DFT results

Formula; System; Method; Remark; Result
CH3CH2CH3* → CH3CHCH3* + H* step on a η2-CuAl(001) slab with Al/Cu termination, Miller indices referred to axes b < c < a; -; RPBE//rev-vdW-DF2; the reactant is unbound in this method, so this means little; activation barrier from the adsorbed reactant 1.56 eV
reaction cyclo[CH(Si)CHCHCHCH]* → (Cp)* + Si* on Co/Si-terminated CoSi2(110); -; RPBE//rev-vdW-DF2; -; activation barrier from the adsorbed reactant 0.91 eV
CHCHNH(ads) → CHCHN(ads) + H(ads) on NiSi(010) (Ni/Si termination, b < a < c); -; r²SCAN+rVV10//rev-vdW-DF2; the same calculation in rev-vdW-DF2 missed its lab check; activation barrier from the adsorbed reactant 1.23 eV
the reaction Ir(C2H4)2(acac)* → Ir(C2H4)2* + acac* on Ir(211) precovered with 7.7 O per nm²; 1.82 nm² cell, acac: acetylacetonate; RPBE//rev-vdW-DF2; "the barrier may be too high, as the path starts above the reactants' lowest state; only an estimate, as no saddle converged; the reactant is unbound in this method, so this means little"; activation barrier from the adsorbed reactant 2.80 eV
the reaction Rh(hfac)(CO)2* → Rh(hfac)(CO)* + CO* on Rh(111) precovered with 4.5 C2H5 per nm²; 1.57 nm² cell, hfac: hexafluoroacetylacetonate; RPBE//rev-vdW-DF2; the reactant is unbound in this method, so this means little; activation barrier from the adsorbed reactant 0.27 eV
reaction Ir(C2H4)2(Cp)* → Ir(C2H4)(Cp)* + C2H4* on Si-terminated IrSi(011) (axes b < a < c); -; r²SCAN+rVV10//rev-vdW-DF2; "the same calculation in rev-vdW-DF2 missed its lab check; the saddle has no imaginary mode on a rigid slab"; "activation barrier from the adsorbed reactant 0.90 eV; energy of the transition state relative to the gas-phase reactant -1.33 eV"
MoO2I2* → MoOI2* + O* on Mo(321) precovered with 10.8 O/nm²; simulation cell of 1.11 nm² in the surface plane; optB88-vdW//rev-vdW-DF2; "the same calculation in rev-vdW-DF2 missed its lab check on clean surfaces' barriers; the layer rearranges into a higher form than its reference, and a lower one may exist; it may split as it lands; the barrier may be far too high, as the path may not begin at the reactant's lowest pose; the saddle has no imaginary mode on a rigid slab"; activation barrier from the adsorbed reactant 0.95 eV
reaction CH4* → CH3* + H* on Al-terminated D023-ZrAl3(110); -; rev-vdW-DF2; this method missed its lab check; "activation barrier from the adsorbed reactant 1.40 eV; energy of the transition state relative to the gas-phase reactant 1.27 eV"
CH3CHCH* → CH3CCH* + H* on the Si-terminated Mo5Si3(110) surface; -; optB88-vdW//rev-vdW-DF2; the same calculation in rev-vdW-DF2 missed its lab check; activation barrier from the adsorbed reactant 0.72 eV
the reaction Al(C2H5)2(Cp)* → Al(C2H5)(Cp)* + C2H5* on Al-terminated θ-CuAl2(001); -; r²SCAN+rVV10//rev-vdW-DF2; "the same calculation in rev-vdW-DF2 missed its lab check; an adsorbate's ring lies on the surface, and has nearly left its metal"; activation barrier from the adsorbed reactant 0.29 eV
CH2CHCH* fragmentation step giving CH2CH* + CH* on a TiN(100) slab with an N/Ti mixed termination; -; RPBE//rev-vdW-DF2; -; activation barrier from the adsorbed reactant 1.85 eV
reaction Si2H6* → 2 SiH3* on Co/Si-terminated CoSi(100) precovered with 1.3 iPr-amd per nm²; 1.56 nm² cell, iPr-amd: N,N'-diisopropylacetamidinate; RPBE//rev-vdW-DF2; "it may split as it lands; the barrier may be too high, as the path starts above the reactants' lowest state"; activation barrier from the adsorbed reactant 1.14 eV